NiAg$_{3}$ in P4/mmm
functional: PBEsol
mass per unit volume: 10.57 g/cm³
nearest-neighbor distance averaged over all atoms: 2.677 Å
unit cell dimension a: 2.817 Å
c-axis length: 7.566 Å
mean first-shell distance at the Ag site: 2.833 Å

Be$_{2}$ZnHgSe$_{4}$ in I-4
functional: r2SCAN
mass per unit volume: 5.914 g/cm³
nearest-neighbor distance averaged over all atoms: 2.323 Å
unit cell dimension a: 5.584 Å
c-axis length: 10.80 Å
average of the 4 shortest interatomic distances from the Zn site: 2.472 Å

ScAgAl in P-6m2
functional: PBEsol
mass per unit volume: 5.429 g/cm³
nearest-neighbor distance averaged over all atoms: 2.736 Å
unit cell dimension a: 4.483 Å
c-axis length: 3.160 Å
average of the 3 shortest interatomic distances from the Al site: 2.588 Å

LaNiAs in P6$_{3}$/mmc
functional: PBEsol
mass per unit volume: 7.593 g/cm³
nearest-neighbor distance averaged over all atoms: 2.627 Å
unit cell dimension a: 4.118 Å
c-axis length: 8.116 Å
average of the 3 shortest interatomic distances from the As site: 2.378 Å

FrAg3S2 in P-3m1
functional: r2SCAN
mass per unit volume: 5.204 g/cm³
nearest-neighbor distance averaged over all atoms: 2.613 Å
unit cell dimension a: 5.929 Å
c-axis length: 6.402 Å
average of the 2 shortest interatomic distances from the Ag site: 2.385 Å

LaInS$_{2}$ in R-3m
functional: PBEsol
mass per unit volume: 4.777 g/cm³
nearest-neighbor distance averaged over all atoms: 2.950 Å
unit cell dimension a: 4.187 Å
c-axis length: 21.83 Å
average of the 6 shortest interatomic distances from the La site: 2.866 Å

Ir$_{2}$AgZn$_{3}$ in Cmmm
functional: r2SCAN
mass per unit volume: 13.58 g/cm³
nearest-neighbor distance averaged over all atoms: 2.592 Å
unit cell dimension a: 4.255 Å
b: 12.88 Å
c-axis length: 3.073 Å
average of the 14 shortest interatomic distances from the Ag site: 2.818 Å

Ti$_{2}$CAs in R-3m
functional: r2SCAN
mass per unit volume: 5.662 g/cm³
nearest-neighbor distance averaged over all atoms: 2.291 Å
unit cell dimension a: 3.240 Å
c-axis length: 17.68 Å
closest interatomic contact involving titanium: 2.185 Å

NbWO$_{4}$ in P2/m
functional: rVV10
mass per unit volume: 7.628 g/cm³
nearest-neighbor distance averaged over all atoms: 2.070 Å
unit cell dimension a: 5.029 Å
b: 3.083 Å
c-axis length: 5.119 Å
β angle of the conventional unit cell: 110.9 degrees

CaYZn in I4mm
functional: r2SCAN
mass per unit volume: 3.808 g/cm³
nearest-neighbor distance averaged over all atoms: 3.077 Å
unit cell dimension a: 3.600 Å
c-axis length: 13.08 Å
average of the 4 shortest interatomic distances from the Y site: 3.018 Å

Ge$_{4}$SSe$_{2}$Te in P4/mmm
functional: r2SCAN
mass per unit volume: 5.547 g/cm³
nearest-neighbor distance averaged over all atoms: 2.745 Å
unit cell dimension a: 4.019 Å
c-axis length: 11.27 Å
average of the 6 shortest interatomic distances from the Ge site: 2.834 Å

Ca$_{2}$MgTeO$_{6}$ in C2/m
functional: r2SCAN
mass per unit volume: 4.653 g/cm³
nearest-neighbor distance averaged over all atoms: 2.012 Å
unit cell dimension a: 9.478 Å
b: 5.489 Å
c-axis length: 5.502 Å
β angle of the conventional unit cell: 125.1 degrees

Pb$_{3}$SeTe$_{2}$ in Immm
functional: HSE06
mass per unit volume: 8.053 g/cm³
nearest-neighbor distance averaged over all atoms: 3.157 Å
unit cell dimension a: 4.519 Å
b: 6.421 Å
c-axis length: 13.59 Å
average of the 6 shortest interatomic distances from the Pb site: 3.204 Å

L10 AuCu in P4/mmm, -0.8% strain applied along the [001] axis
functional: r2SCAN
mass per unit volume: 14.91 g/cm³
nearest-neighbor distance averaged over all atoms: 2.704 Å
minimum first-shell coordination distance d$_{min}$ of Cu: 2.704 Å
observed: unstrained AuCu (tetra-auricupride, P4/mmm): density 15.03 g/cm³

Ca3La3As2PS3 in Cm
functional: HSE06
mass per unit volume: 4.249 g/cm³
nearest-neighbor distance averaged over all atoms: 2.946 Å
unit cell dimension a: 7.350 Å
b: 12.73 Å
c-axis length: 7.228 Å
β angle of the conventional unit cell: 109.8 degrees

BeCd$_{2}$S$_{2}$Se in Imm2
functional: r2SCAN
mass per unit volume: 4.662 g/cm³
nearest-neighbor distance averaged over all atoms: 2.381 Å
unit cell dimension a: 3.879 Å
b: 3.939 Å
c-axis length: 17.57 Å
average of the 4 shortest interatomic distances from the Be site: 2.252 Å